DFT results

Compound; System; Functional; Remark; Change in adsorption energy from the clean surface (positive if weaker) [eV]
(CH3)3CNH2(ad) on a Rh(111) slab preloaded with 1.9 acac ligands per nm²; 1.57 nm² cell, acac: acetylacetonate; optB88-vdW//rev-vdW-DF2; "the same calculation in rev-vdW-DF2 missed its lab check on clean surfaces; the clean surface's cell may differ in width"; 0.03